DFT results

Within r2SCAN+rVV10 shifted to the HSE06 gap, AlPSe3 (C2/m) is found to have a calculated energy difference ΔE (absorption onset minus band gap) of 0.27 eV, a direct absorption onset at α = 10 μm⁻¹ of 3.07 eV, an α_dir(589 nm) of 0.91 per μm and a η_max of an ideal 0.5 μm thick solar cell (direct transitions only) of 19.6 %.
Within r2SCAN+U shifted to the HSE06 gap, strontium iron neptunium oxide (SrFeNpO₅) (C2/c) is found to have a calculated energy difference ΔE (absorption onset minus band gap) of 0.67 eV, a direct absorption onset at α = 10 μm⁻¹ of 3.38 eV, an α_dir(589 nm) of 6.5 per μm and a η_max of an ideal 0.5 μm thick solar cell (direct transitions only) of 12.5 %.
cesium lithium scandium arsenide (Cs₂LiScAs₂) (Ibam) was studied in r2SCAN+rVV10 shifted to the HSE06 gap, where its calculated energy difference ΔE (absorption onset minus band gap) equals 0.52 eV, its direct absorption onset at α = 10 μm⁻¹ equals 2.74 eV, its α_dir(589 nm) equals 0.39 per μm and its η_max of an ideal 0.5 μm thick solar cell (direct transitions only) equals 15.0 %.
Within r2SCAN+rVV10 shifted to the HSE06 gap, AgGaGe₂Se₆ (Cc) is found to have a calculated energy difference ΔE (absorption onset minus band gap) of 0.05 eV, a direct absorption onset at α = 10 μm⁻¹ of 2.90 eV, an α_dir(589 nm) of 0.00 per μm and a η_max of an ideal 0.5 μm thick solar cell (direct transitions only) of 17.1 %.
barium yttrium iron oxide (Ba₂YFe₃O₈) (P4/mmm) was studied in r2SCAN+U shifted to the HSE06 gap, where its calculated energy difference ΔE (absorption onset minus band gap) equals 0.89 eV, its direct absorption onset at α = 10 μm⁻¹ equals 4.08 eV, its α_dir(589 nm) equals 0.00 per μm and its η_max of an ideal 0.5 μm thick solar cell (direct transitions only) equals 1.9 %.
Within r2SCAN+rVV10 shifted to the HSE06 gap, CsGdTe4 (P4/nbm) is found to have a calculated energy difference ΔE (absorption onset minus band gap) of 0.96 eV, a direct absorption onset at α = 10 μm⁻¹ of 1.89 eV, an α_dir(589 nm) of 16 per μm and a η_max of an ideal 0.5 μm thick solar cell (direct transitions only) of 11.7 %.
Within r2SCAN+rVV10 shifted to the HSE06 gap, Rb₄Au₂AsP (Amm2) is found to have a calculated energy difference ΔE (absorption onset minus band gap) of 0.53 eV, a direct absorption onset at α = 10 μm⁻¹ of 2.41 eV, an α_dir(589 nm) of 1.9 per μm and a η_max of an ideal 0.5 μm thick solar cell (direct transitions only) of 20.3 %.
chalcopyrite AgInS₂ was studied in r2SCAN shifted to the HSE06 gap, where its calculated energy difference ΔE (absorption onset minus band gap) equals 0.11 eV, its direct absorption onset at α = 10 μm⁻¹ equals 2.84 eV, its α_dir(589 nm) equals 5.8 per μm and its η_max of an ideal 0.5 μm thick solar cell (direct transitions only) equals 29.0 %.
SrHfS3 (P21/m) was studied in r2SCAN shifted to the HSE06 gap, where its calculated energy difference ΔE (absorption onset minus band gap) equals 0.51 eV, its direct absorption onset at α = 10 μm⁻¹ equals 3.28 eV, its α_dir(589 nm) equals 0.032 per μm and its η_max of an ideal 0.5 μm thick solar cell (direct transitions only) equals 12.3 %.
Within r2SCAN+U shifted to the HSE06 gap, manganese vanadium oxide (Mn₂VO₆) (P4₂/mnm) is found to have a calculated energy difference ΔE (absorption onset minus band gap) of 0.47 eV, a direct absorption onset at α = 10 μm⁻¹ of 1.72 eV, an α_dir(589 nm) of 14 per μm and a η_max of an ideal 0.5 μm thick solar cell (direct transitions only) of 19.0 %.
CaNF (C2/m) was studied in r2SCAN shifted to the HSE06 gap, where its calculated energy difference ΔE (absorption onset minus band gap) equals 0.21 eV, its direct absorption onset at α = 10 μm⁻¹ equals 2.75 eV, its α_dir(589 nm) equals 0.00 per μm and its η_max of an ideal 0.5 μm thick solar cell (direct transitions only) equals 16.2 %.
Within r2SCAN shifted to the HSE06 gap + spin-orbit coupling, LaMg₃Bi₃ intermetallic (P6₃/m) is found to have a calculated energy difference ΔE (absorption onset minus band gap) of 0.31 eV, a direct absorption onset at α = 10 μm⁻¹ of 1.43 eV, an α_dir(589 nm) of 33 per μm and a η_max of an ideal 0.5 μm thick solar cell (direct transitions only) of 7.8 %.
Within r2SCAN shifted to the HSE06 gap, NaGeOsO₅ (C2/c) is found to have a calculated energy difference ΔE (absorption onset minus band gap) of 0.07 eV, a direct absorption onset at α = 10 μm⁻¹ of 2.43 eV, an α_dir(589 nm) of 0.00 per μm and a η_max of an ideal 0.5 μm thick solar cell (direct transitions only) of 14.2 %.
Within r2SCAN shifted to the HSE06 gap, LaOSe (I4/mmm) is found to have a calculated energy difference ΔE (absorption onset minus band gap) of 0.67 eV, a direct absorption onset at α = 10 μm⁻¹ of 3.79 eV, an α_dir(589 nm) of 0.00 per μm and a η_max of an ideal 0.5 μm thick solar cell (direct transitions only) of 11.5 %.
Within r2SCAN shifted to the HSE06 gap, Tl₂Ra₂Cu₂HgO₈ (I4mm) is found to have a calculated energy difference ΔE (absorption onset minus band gap) of 0.46 eV, a direct absorption onset at α = 10 μm⁻¹ of 2.80 eV, an α_dir(589 nm) of 3.2 per μm and a η_max of an ideal 0.5 μm thick solar cell (direct transitions only) of 17.3 %.
thorium plutonium bromide (ThPuBr₆) (R3̄) was studied in r2SCAN+rVV10 shifted to the HSE06 gap, where its calculated energy difference ΔE (absorption onset minus band gap) equals 0.00 eV, its direct absorption onset at α = 10 μm⁻¹ equals 1.37 eV, its α_dir(589 nm) equals 18 per μm and its η_max of an ideal 0.5 μm thick solar cell (direct transitions only) equals 32.9 %.
Within r2SCAN shifted to the HSE06 gap, Rb₃KZn₂Pb₂ intermetallic (Pm) is found to have a calculated energy difference ΔE (absorption onset minus band gap) of 0.36 eV, a direct absorption onset at α = 10 μm⁻¹ of 1.48 eV, an α_dir(589 nm) of 68 per μm and a η_max of an ideal 0.5 μm thick solar cell (direct transitions only) of 10.7 %.
sodium europium fluoride (Na₃EuF₇) (Cm) was studied in r2SCAN shifted to the HSE06 gap, where its calculated energy difference ΔE (absorption onset minus band gap) equals 0.17 eV, its direct absorption onset at α = 10 μm⁻¹ equals 1.41 eV, its α_dir(589 nm) equals 16 per μm and its η_max of an ideal 0.5 μm thick solar cell (direct transitions only) equals 28.3 %.
Within r2SCAN+rVV10 shifted to the HSE06 gap, barium aluminum telluride (BaAl₂Te₄) (Cccm) is found to have a calculated energy difference ΔE (absorption onset minus band gap) of 1.00 eV, a direct absorption onset at α = 10 μm⁻¹ of 3.48 eV, an α_dir(589 nm) of 0.00 per μm and a η_max of an ideal 0.5 μm thick solar cell (direct transitions only) of 2.1 %.
barium yttrium molybdenum oxide (Ba₂YMoO₆) (C2/m) was studied in r2SCAN+U shifted to the HSE06 gap, where its calculated energy difference ΔE (absorption onset minus band gap) equals 1.85 eV, its direct absorption onset at α = 10 μm⁻¹ equals 3.13 eV, its α_dir(589 nm) equals 0.28 per μm and its η_max of an ideal 0.5 μm thick solar cell (direct transitions only) equals 8.2 %.
Within r2SCAN shifted to the HSE06 gap, NaTl2PuF6 (C2/m) is found to have a calculated energy difference ΔE (absorption onset minus band gap) of 1.25 eV, a direct absorption onset at α = 10 μm⁻¹ of 6.75 eV, an α_dir(589 nm) of 0.00 per μm and a η_max of an ideal 0.5 μm thick solar cell (direct transitions only) of 3.8 %.
Within r2SCAN+U+rVV10 shifted to the HSE06 gap, VMoO5 (Cm) is found to have a calculated energy difference ΔE (absorption onset minus band gap) of 0.14 eV and a direct absorption onset at α = 10 μm⁻¹ of 1.73 eV.
lithium thallium iodide (LiTl₄I₅) (R3̄m) was studied in r2SCAN+rVV10 shifted to the HSE06 gap, where its calculated energy difference ΔE (absorption onset minus band gap) equals 0.64 eV, its direct absorption onset at α = 10 μm⁻¹ equals 3.57 eV, its α_dir(589 nm) equals 0.00 per μm and its η_max of an ideal 0.5 μm thick solar cell (direct transitions only) equals 4.9 %.
potassium sodium osmium oxide (K₂Na₃OsO₆) (C2/m) was studied in r2SCAN shifted to the HSE06 gap, where its calculated energy difference ΔE (absorption onset minus band gap) equals 0.05 eV, its direct absorption onset at α = 10 μm⁻¹ equals 1.51 eV, its α_dir(589 nm) equals 0.42 per μm and its η_max of an ideal 0.5 μm thick solar cell (direct transitions only) equals 18.4 %.
cesium rhodium neptunium sulfide (Cs₂Rh₂NpS₆) (C2/m) was studied in r2SCAN+rVV10 shifted to the HSE06 gap, where its calculated energy difference ΔE (absorption onset minus band gap) equals 0.18 eV, its direct absorption onset at α = 10 μm⁻¹ equals 2.70 eV, its α_dir(589 nm) equals 0.00 per μm and its η_max of an ideal 0.5 μm thick solar cell (direct transitions only) equals 15.0 %.
calcium molybdenum nitride (Ca₂MoN₃) (P1̄) was studied in r2SCAN shifted to the HSE06 gap, where its calculated energy difference ΔE (absorption onset minus band gap) equals 0.17 eV, its direct absorption onset at α = 10 μm⁻¹ equals 2.59 eV, its α_dir(589 nm) equals 1.6 per μm and its η_max of an ideal 0.5 μm thick solar cell (direct transitions only) equals 19.7 %.
Ce(PO4)Cl (C2/m) was studied in r2SCAN shifted to the HSE06 gap, where its calculated energy difference ΔE (absorption onset minus band gap) equals 0.14 eV, its direct absorption onset at α = 10 μm⁻¹ equals 2.55 eV, its α_dir(589 nm) equals 0.00 per μm and its η_max of an ideal 0.5 μm thick solar cell (direct transitions only) equals 14.7 %.
Within r2SCAN shifted to the HSE06 gap, sodium thulium scandium selenide (Na₄TmSc₃Se₈) (R3̄m) (remark: 4f levels left out) is found to have a calculated energy difference ΔE (absorption onset minus band gap) of 0.71 eV, a direct absorption onset at α = 10 μm⁻¹ of 3.15 eV, an α_dir(589 nm) of 0.00 per μm and a η_max of an ideal 0.5 μm thick solar cell (direct transitions only) of 6.3 %.
NaMnBi intermetallic (P4/nmm) was studied in r2SCAN+rVV10 shifted to the HSE06 gap, where its calculated energy difference ΔE (absorption onset minus band gap) equals 0.05 eV, its direct absorption onset at α = 10 μm⁻¹ equals 1.64 eV, its α_dir(589 nm) equals 18 per μm and its η_max of an ideal 0.5 μm thick solar cell (direct transitions only) equals 31.3 %.
lithium calcium cadmium antimonide (Li₂CaCdSb₂) (Pmc2₁) was studied in r2SCAN shifted to the HSE06 gap, where its calculated energy difference ΔE (absorption onset minus band gap) equals 0.41 eV, its direct absorption onset at α = 10 μm⁻¹ equals 2.13 eV, its α_dir(589 nm) equals 9.3 per μm and its η_max of an ideal 0.5 μm thick solar cell (direct transitions only) equals 21.0 %.
sodium aluminum tungsten oxide (NaAl₂WO₆) (C2/c) was studied in r2SCAN+U shifted to the HSE06 gap, where its calculated energy difference ΔE (absorption onset minus band gap) equals 0.13 eV, its direct absorption onset at α = 10 μm⁻¹ equals 4.69 eV, its α_dir(589 nm) equals 0.00 per μm and its η_max of an ideal 0.5 μm thick solar cell (direct transitions only) equals 5.3 %.
Within r2SCAN shifted to the HSE06 gap, silver palladium gold fluoride (AgPdAuF₆) (P4₂nm) is found to have a calculated energy difference ΔE (absorption onset minus band gap) of 0.05 eV, a direct absorption onset at α = 10 μm⁻¹ of 1.49 eV, an α_dir(589 nm) of 68 per μm and a η_max of an ideal 0.5 μm thick solar cell (direct transitions only) of 31.7 %.